PET-OMAD-S (machine-learned potential) predicts that silver indium ditelluride (P-4m2, No. 115) has a structural energy difference relative to the I-42d form of 4.59 meV per atom.

WC gives silver aluminium diselenide (P4_2/m, No. 84) (remark: doubtful: it includes the strain energy of another functional's geometry) a structural energy difference relative to the I-42d form of 74.21 meV per atom.

PET-OMat-S (machine-learned potential) predicts that AISe (R3m, No. 160) has a structural energy difference relative to the I-42d form of 65.41 meV per atom.

LDA gives silver selenogallate (Pmn2_1, No. 31) (remark: doubtful: it includes the strain energy of another functional's geometry) a structural energy difference relative to the I-42d form of 75.81 meV per atom.

CAM-B3LYP gives silicon(IV) sulfide (Pna2_1, No. 33) (remark: doubtful: it includes the strain energy of another functional's geometry) a structural energy difference relative to the I-42d form of 26.42 meV per atom.

PET-OMat-S+D3(BJ) (machine-learned potential) gives copper indium disulfide (P3m1, No. 156) a structural energy difference relative to the I-42d form of 67.41 meV per atom.